First-principles data

We ran PBEsol on the band of the skeletal bend at Mo bonded to five C and O (mixed with the skeletal bend at O bonded to C and Hf; the highest in wavenumber of 3 such; one mode per cell) at the reacting site after the step Mo(CO)6 → Mo(CO)5* + CO on hydroxylated (-111) surface of monoclinic HfO2 with 2.3 terminal OH/nm² and 2.3 bridging OH/nm² (slab model with a cell area of 1.3 nm²) (remark: such values missed their lab check in r2SCAN+rVV10; the product may have lower forms) and found that its harmonic wavenumber is 640 cm⁻¹. We ran PBEsol at r²SCAN's lattice on a carbon–oxygen defect pair (C_{Si}–O_{i}) in α-quartz SiO2 (P3221, No. 154) (charge +1, C1 symmetry, local vibrational mode: the highest of 2) (remark: its lab check passed, but had no case like this) and found that its harmonic wavenumber is 1501 cm⁻¹. We ran RPBE at r²SCAN's lattice on a carbon–hydrogen defect pair (C_{O}–H_{i}) in m-ZrO2 (charge +3, at a 3-fold site of O, C1 symmetry, local vibrational mode: the 2nd highest of 5, a bend or wag of H across its bond to C) and found that its harmonic wavenumber is 1382 cm⁻¹. When N on Ge's site next to interstitial H in diamond-cubic Ge (Fd-3m) (at the measured lattice, charge 0, C3v symmetry, local vibrational mode: the 2nd highest of 4, a bend or wag of H across its bond to N, 2-fold degenerate) is calculated with PBEsol, the harmonic frequency calculated in the 64-atom host supercell with one k-point is 998 cm⁻¹.